Calculated properties

Crystal & Symmetry & System & Method & Remark & Result \\
\hline
zinc-blende GaP & #216 & Cl atom occupying a P lattice site, under the most favourable growth conditions for the dopant, Δμ_Cl = -1.82 eV and Δμ_P = -1.05 eV relative to the elemental phases & r2SCAN with HSE06 band edges & not checked against measurements & charge-state +2 formation energy (E$_{F}$ at the VB maximum) -0.15 eV; charge-state +1 formation energy (E$_{F}$ at the VB maximum) 1.33 eV; charge-state 0 formation energy (E$_{F}$ at the VB maximum) 2.85 eV; charge-state -1 formation energy (E$_{F}$ at the VB maximum) 5.01 eV; charge-state -2 formation energy (E$_{F}$ at the VB maximum) 7.26 eV; formation energy ΔE$_{f}$ with the Fermi level at the center of the bandgap 2.11 eV \\
monoclinic As$_{2}$Se$_{3}$ & - & P atom occupying an As lattice site, occupying the 4e lattice site, which has 3 selenium nearest neighbours at 2.42 Å on average, grown to best favour this defect, with phosphorus and arsenic chemical potentials of -0.14 eV and -0.32 eV measured from their elemental values & r2SCAN+rVV10 with HSE06 band edges & not checked against measurements & charge-state 0 formation energy (E$_{F}$ at the VB maximum) 0.01 eV; charge-state -2 formation energy (E$_{F}$ at the VB maximum) 4.41 eV; formation energy ΔE$_{f}$ with the Fermi level at the center of the bandgap 0.01 eV \\
1T-HfS$_{2}$ & #164 & Cl atom occupying a S lattice site, under the most favourable growth conditions for the dopant, Δμ_Cl = -2.28 eV and Δμ_S = -1.85 eV relative to the elemental phases & r2SCAN+rVV10 with HSE06 band edges + a hydrogenic model with r2SCAN's band mass & not checked against measurements & charge-state 0 formation energy (E$_{F}$ at the VB maximum) 0.45 eV \\
cubic Dy$_{2}$O$_{3}$ & - & Mo interstitial defect, chemical potentials referenced to the elemental phases & hybrid DFT (HSE06) & a lower state may be missing; an unsure finite-size correction; a hybrid suits this metal reservoir poorly; the guest's 4f shell is frozen; not checked against measurements & charge-state +6 formation energy (E$_{F}$ at the VB maximum) -8.07 eV \\
hexagonal BN & - & Bi atom occupying a B lattice site, under the most favourable growth conditions for the dopant, Δμ_Bi = 0 eV and Δμ_B = -1.77 eV relative to the elemental phases & r2SCAN+rVV10 with HSE06 band edges & not converged with the cell's size; an unsure finite-size correction; not checked against measurements & charge-state -3 formation energy (E$_{F}$ at the VB maximum) 21.39 eV \\
cubic CdS & #216 & B atom occupying a Cd lattice site, under the most favourable growth conditions for the dopant, Δμ_B = -0.24 eV and Δμ_Cd = -0.9 eV relative to the elemental phases & r2SCAN with HSE06 band edges & not checked against measurements & charge-state +1 formation energy (E$_{F}$ at the VB maximum) 0.00 eV; formation energy ΔE$_{f}$ with the Fermi level at the center of the bandgap 1.05 eV \\
alpha-CaF$_{2}$ & - & vanadium atom occupying a Ca lattice site, under the most favourable growth conditions for the dopant, Δμ_V = 0 eV and Δμ_Ca = -3.54 eV relative to the elemental phases & r2SCAN with HSE06 band edges & an unsure finite-size correction; not checked against measurements & charge-state +3 formation energy (E$_{F}$ at the VB maximum) -8.50 eV; charge-state -3 formation energy (E$_{F}$ at the VB maximum) 28.21 eV \\
ZrO2 & P42/nmc & Pb on Zr's site, in the growth that favours it most, with chemical potentials relative to the elements of -1.39 eV for Pb and -8.96 eV for Zr & r2SCAN with HSE06 band edges & not checked against measurements & charge-state 0 formation energy (E$_{F}$ at the VB maximum) 1.08 eV; charge-state -1 formation energy (E$_{F}$ at the VB maximum) 4.41 eV; charge-state -2 formation energy (E$_{F}$ at the VB maximum) 7.22 eV; formation energy ΔE$_{f}$ with the Fermi level at the center of the bandgap 1.08 eV \\
GeAsSe & #52 & Fe interstitial defect, optimal growth conditions for doping, Fe at -0.28 eV on a chemical-potential scale where the pure element is 0 & r2SCAN+rVV10 with HSE06 band edges & a lower state may be missing; not checked against measurements & charge-state +3 formation energy (E$_{F}$ at the VB maximum) 0.03 eV; charge-state +2 formation energy (E$_{F}$ at the VB maximum) -0.30 eV; charge-state +1 formation energy (E$_{F}$ at the VB maximum) 0.43 eV; charge-state 0 formation energy (E$_{F}$ at the VB maximum) 1.97 eV; charge-state -1 formation energy (E$_{F}$ at the VB maximum) 4.14 eV; charge-state -3 formation energy (E$_{F}$ at the VB maximum) 8.63 eV \\
zinc-blende ZnSe & #216 & Al atom occupying a Zn lattice site, under the most favourable growth conditions for the dopant, Δμ_Al = -0.07 eV and Δμ_Zn = 0 eV relative to the elemental phases & r2SCAN with HSE06 band edges & not checked against measurements & charge-state +1 formation energy (E$_{F}$ at the VB maximum) -1.53 eV; formation energy ΔE$_{f}$ with the Fermi level at the center of the bandgap -0.32 eV \\
C & Fd-3m & interstitial Fe, in the growth that favours it most, with chemical potentials relative to the elements of 0 eV for Fe & r2SCAN with HSE06 band edges & a lower state may be missing; not checked against measurements & charge-state +1 formation energy (E$_{F}$ at the VB maximum) 13.36 eV; charge-state 0 formation energy (E$_{F}$ at the VB maximum) 15.06 eV; charge-state -1 formation energy (E$_{F}$ at the VB maximum) 18.57 eV; charge-state -2 formation energy (E$_{F}$ at the VB maximum) 23.40 eV; formation energy ΔE$_{f}$ with the Fermi level at the center of the bandgap 15.06 eV \\
α-GeSe & #62 & Zn atom occupying a Ge lattice site, under the most favourable growth conditions for the dopant, Δμ_Zn = -1.21 eV and Δμ_Ge = 0 eV relative to the elemental phases & r2SCAN+rVV10 with HSE06 band edges & not checked against measurements & charge-state 0 formation energy (E$_{F}$ at the VB maximum) 0.79 eV; charge-state -1 formation energy (E$_{F}$ at the VB maximum) 2.18 eV; charge-state -2 formation energy (E$_{F}$ at the VB maximum) 3.11 eV; formation energy ΔE$_{f}$ with the Fermi level at the center of the bandgap 0.79 eV \\
4H-SiC & #186 & K atom occupying a C lattice site, at the 2b Wyckoff position, CN = 4 (Si), d$_{avg}$ = 1.88 Å, growth conditions most favourable for incorporation, Δμ(K) = -0.28 eV, Δμ(C) = -0.59 eV, zero = pure element & r2SCAN with HSE06 band edges & not converged with the cell's size; not checked against measurements & charge-state 0 formation energy (E$_{F}$ at the VB maximum) 12.12 eV; charge-state -2 formation energy (E$_{F}$ at the VB maximum) 17.52 eV; charge-state -3 formation energy (E$_{F}$ at the VB maximum) 20.96 eV \\
HfZrO$_{4}$ & #2 & Er atom occupying a Zr lattice site, ordered alloy, under the most favorable growth conditions for the defect, Δμ_Er = -8.1 eV and Δμ_Zr = -9.04 eV relative to the elemental phases & r2SCAN with HSE06 band edges + a polaron self-interaction correction & the guest's 4f shell is frozen; not checked against measurements & charge-state 0 formation energy (E$_{F}$ at the VB maximum) 1.82 eV \\
alpha-Si3N4 & P31c & interstitial As, with the pure elements as reservoirs & hybrid DFT (HSE06) & a lower state may be missing; not checked against measurements & charge-state -1 formation energy (E$_{F}$ at the VB maximum) 9.07 eV; charge-state -2 formation energy (E$_{F}$ at the VB maximum) 14.00 eV; charge-state -3 formation energy (E$_{F}$ at the VB maximum) 19.06 eV \\
ferroelectric LiNbO$_{3}$ & #161 & P atom occupying a Nb lattice site, under the most favourable growth conditions for the dopant, Δμ_P = -6.56 eV and Δμ_Nb = -7.45 eV relative to the elemental phases & r2SCAN with HSE06 band edges & not checked against measurements & charge-state +4 formation energy (E$_{F}$ at the VB maximum) -3.92 eV; charge-state +3 formation energy (E$_{F}$ at the VB maximum) -2.00 eV; charge-state +2 formation energy (E$_{F}$ at the VB maximum) -0.69 eV; charge-state +1 formation energy (E$_{F}$ at the VB maximum) 1.33 eV; charge-state 0 formation energy (E$_{F}$ at the VB maximum) 2.82 eV; formation energy ΔE$_{f}$ with the Fermi level at the center of the bandgap 2.82 eV \\